Calculated properties

YInAl2N4 (space group I-4), O_{i} (q = 0) center, 40-atom supercell | optB86b-vdW | calculated maximum gap around the Fermi energy 1.785 eV | calculated electronic gap between occupied and empty levels 1.785 eV
Ga3AlP3As (space group Pmm2), Te_{P} center (site 3 of 6), 1 out of 12 | HSE06 hybrid DFT | calculated maximum gap around the Fermi energy 1.256 eV | calculated electronic gap between occupied and empty levels 0.000 eV
MgCd7Te8 (space group Cm), Cl substituting for Te (site 3 of 8), 1 in 24 | HSE06 hybrid DFT (remark: doubtful) | calculated maximum gap around the Fermi energy 1.056 eV
GaBP2 (space group Pm), neutral Ga-on-B antisite (site 1 of 3), 24-atom cell | TASK | calculated maximum gap around the Fermi energy 0.832 eV | calculated electronic gap between occupied and empty levels 0.832 eV
Bi2O2Se (space group I4/mmm), Ru_{Bi} center, 1 out of 18 | r2SCANh (remark: doubtful: the run may have ended in a false, metastable or unconverged electronic or spin state) | calculated maximum gap around the Fermi energy 0.652 eV | calculated electronic gap between occupied and empty levels 0.000 eV | net spin magnetic moment per cell 1 μ_B | maximum spin magnetic moment on a single atom 1.133 μ_B
Ga4TiO8 (space group P-1), Br substituting for O (next to 3 Ga), 1 in 16 | r2SCAN meta-GGA | calculated maximum gap around the Fermi energy 2.770 eV | calculated electronic gap between occupied and empty levels 0.000 eV
LiN3 (space group R-3m), C_{N} center (1-fold site), 1 out of 24 | RS-DDH | calculated maximum gap around the Fermi energy 3.203 eV | calculated electronic gap between occupied and empty levels 0.000 eV | net spin magnetic moment per cell 1 μ_B | maximum spin magnetic moment on a single atom 0.449 μ_B
CaGa2O4 (space group Fd-3m), V_{Ga} (q = 0) center, 28-atom supercell | DD-RSH-CAM | calculated maximum gap around the Fermi energy 1.841 eV | calculated electronic gap between occupied and empty levels 1.594 eV | net spin magnetic moment per cell 3 μ_B | maximum spin magnetic moment on a single atom 0.609 μ_B
wurtzite GaAs (space group P63mc) | DD-PBE0 | calculated maximum gap around the Fermi energy 1.065 eV | calculated electronic gap between occupied and empty levels 1.065 eV [experiment: GaAs (F-43m): band gap = 1.42 eV (300 K)]
Sn2As2Se5 (space group P-3m1) | HSE06 hybrid DFT | calculated maximum gap around the Fermi energy 0.330 eV | calculated electronic gap between occupied and empty levels 0.330 eV
YSc4In2N7 (space group C2/m), Lu_{Sc} center (site 1 of 2), doped with 12.5% lutetium | DD-r2SCANH | calculated maximum gap around the Fermi energy 2.024 eV | calculated electronic gap between occupied and empty levels 2.024 eV
beta-SiC | GW (G₀W₀@r2SCAN) | calculated maximum gap around the Fermi energy 2.300 eV | calculated electronic gap between occupied and empty levels 2.300 eV [experiment: band gap = 2.23 eV (3C, 298 K, indirect)]